r²SCAN+rVV10 gives Gd4C2I5 in C2/m a heat of formation of -1.26 eV per atom.

r2SCAN meta-GGA gives the (211) facet of intermetallic CeCoAl4 in Pmma a work function Φ of 3.99 eV.

r2SCAN meta-GGA gives Ge2N3H in Cmc21 a cell volume per atom of 11.6 Å^3/atom.

r²SCAN+rVV10 predicts that LiInSnO4 (lithium indium tin oxide) in P4122 has a cell volume per atom of 12.1 Å^3/atom.